Simulation summary

orthorhombic Ba3 O1 Sn1 (Imma)
functional: r²SCAN+rVV10
reflectivity for light of wavelength 450 nm: 33 %
reflectivity for light of wavelength 550 nm: 39 %
reflectivity for light of wavelength 633 nm: 40 %
reflectivity for light of wavelength 650 nm: 39 %

tetragonal B2 S1 V5 (I4/mcm)
functional: r²SCAN
reflectivity for light of wavelength 450 nm: 53 %
reflectivity for light of wavelength 550 nm: 55 %
reflectivity for light of wavelength 633 nm: 55 %
reflectivity for light of wavelength 650 nm: 55 %

cubic Hf1 Ni7 (Fm-3m)
functional: r²SCAN
reflectivity for light of wavelength 450 nm: 52 %
reflectivity for light of wavelength 550 nm: 55 %
reflectivity for light of wavelength 633 nm: 60 %
reflectivity for light of wavelength 650 nm: 61 %

monoclinic Cu2 S3 Se1 Tl2 (C2)
functional: r²SCAN
reflectivity for light of wavelength 450 nm: 24 %
reflectivity for light of wavelength 550 nm: 30 %
reflectivity for light of wavelength 633 nm: 34 %
reflectivity for light of wavelength 650 nm: 35 %

tetragonal Ga2 Mg1 Zn2 (I4/mmm)
functional: r²SCAN
reflectivity for light of wavelength 450 nm: 65 %
reflectivity for light of wavelength 550 nm: 63 %
reflectivity for light of wavelength 633 nm: 65 %
reflectivity for light of wavelength 650 nm: 64 %

rhombohedral Cu1 La1 Pd4 Sb2 (R-3m)
functional: r²SCAN
reflectivity for light of wavelength 450 nm: 45 %
reflectivity for light of wavelength 550 nm: 45 %
reflectivity for light of wavelength 633 nm: 53 %
reflectivity for light of wavelength 650 nm: 55 %

tetragonal Ag4 Au4 Pd1 (I4/mmm)
functional: r²SCAN
reflectivity for light of wavelength 450 nm: 50 %
reflectivity for light of wavelength 550 nm: 68 %
reflectivity for light of wavelength 633 nm: 70 %
reflectivity for light of wavelength 650 nm: 72 %

hexagonal Cu1 Zn3 Zr2 (P6₃/mmc)
functional: r²SCAN
reflectivity for light of wavelength 450 nm: 48 %
reflectivity for light of wavelength 550 nm: 53 %
reflectivity for light of wavelength 633 nm: 57 %
reflectivity for light of wavelength 650 nm: 59 %

ScMg2Ag (F-43m)
functional: r²SCAN
reflectivity for light of wavelength 450 nm: 48 %
reflectivity for light of wavelength 550 nm: 48 %
reflectivity for light of wavelength 633 nm: 50 %
reflectivity for light of wavelength 650 nm: 52 %

monoclinic Au2 Ga8 Rh1 (C2/m)
functional: r²SCAN
reflectivity for light of wavelength 450 nm: 68 %
reflectivity for light of wavelength 550 nm: 72 %
reflectivity for light of wavelength 633 nm: 73 %
reflectivity for light of wavelength 650 nm: 73 %

LaPt2SnSb (P4/nmm)
functional: r²SCAN
reflectivity for light of wavelength 450 nm: 41 %
reflectivity for light of wavelength 550 nm: 49 %
reflectivity for light of wavelength 633 nm: 46 %
reflectivity for light of wavelength 650 nm: 46 %

CuSn2S4 (Fd-3m)
functional: r²SCAN
reflectivity for light of wavelength 450 nm: 29 %
reflectivity for light of wavelength 550 nm: 28 %
reflectivity for light of wavelength 633 nm: 28 %
reflectivity for light of wavelength 650 nm: 28 %

cubic Cu3 F12 Li4 Na1 (Im-3)
functional: r²SCAN
reflectivity for light of wavelength 450 nm: 7 %
reflectivity for light of wavelength 550 nm: 10 %
reflectivity for light of wavelength 633 nm: 8 %
reflectivity for light of wavelength 650 nm: 8 %

tetragonal Ag2 Bi1 Sc1 (P4/mmm)
functional: r²SCAN
reflectivity for light of wavelength 450 nm: 52 %
reflectivity for light of wavelength 550 nm: 52 %
reflectivity for light of wavelength 633 nm: 55 %
reflectivity for light of wavelength 650 nm: 55 %

tetragonal Fe2 Ir1 W1 (I-4m2)
functional: r²SCAN
reflectivity for light of wavelength 450 nm: 57 %
reflectivity for light of wavelength 550 nm: 57 %
reflectivity for light of wavelength 633 nm: 57 %
reflectivity for light of wavelength 650 nm: 57 %

L21 Co₂CrGe
functional: r²SCAN
reflectivity for light of wavelength 450 nm: 54 %
reflectivity for light of wavelength 550 nm: 50 %
reflectivity for light of wavelength 633 nm: 48 %
reflectivity for light of wavelength 650 nm: 47 %

monoclinic Au4 Ca3 Pd2 (C2/m)
functional: r²SCAN
reflectivity for light of wavelength 450 nm: 49 %
reflectivity for light of wavelength 550 nm: 50 %
reflectivity for light of wavelength 633 nm: 53 %
reflectivity for light of wavelength 650 nm: 54 %

orthorhombic Al1 B6 Mg2 (Pbam)
functional: r²SCAN
reflectivity for light of wavelength 450 nm: 29 %
reflectivity for light of wavelength 550 nm: 60 %
reflectivity for light of wavelength 633 nm: 60 %
reflectivity for light of wavelength 650 nm: 59 %

tetragonal Ga1 Hf2 Pd1 (P4/mmm)
functional: r²SCAN
reflectivity for light of wavelength 450 nm: 48 %
reflectivity for light of wavelength 550 nm: 53 %
reflectivity for light of wavelength 633 nm: 53 %
reflectivity for light of wavelength 650 nm: 54 %

orthorhombic Mg2 Ni4 Si3 (Cmce)
functional: r²SCAN
reflectivity for light of wavelength 450 nm: 48 %
reflectivity for light of wavelength 550 nm: 57 %
reflectivity for light of wavelength 633 nm: 59 %
reflectivity for light of wavelength 650 nm: 60 %

tetragonal Ga3 Mn1 Rh2 (P4/mmm)
functional: r²SCAN
reflectivity for light of wavelength 450 nm: 48 %
reflectivity for light of wavelength 550 nm: 47 %
reflectivity for light of wavelength 633 nm: 52 %
reflectivity for light of wavelength 650 nm: 53 %

tetragonal Au1 Ni3 Zn2 (P4/mmm)
functional: r²SCAN
reflectivity for light of wavelength 450 nm: 46 %
reflectivity for light of wavelength 550 nm: 56 %
reflectivity for light of wavelength 633 nm: 62 %
reflectivity for light of wavelength 650 nm: 63 %

orthorhombic Ir1 Nb1 Ni1 Rh1 (Pmmm)
functional: r²SCAN
reflectivity for light of wavelength 450 nm: 64 %
reflectivity for light of wavelength 550 nm: 65 %
reflectivity for light of wavelength 633 nm: 64 %
reflectivity for light of wavelength 650 nm: 64 %

monoclinic Ag4 Mg1 Y1 (C2/m)
functional: r²SCAN
reflectivity for light of wavelength 450 nm: 50 %
reflectivity for light of wavelength 550 nm: 53 %
reflectivity for light of wavelength 633 nm: 61 %
reflectivity for light of wavelength 650 nm: 62 %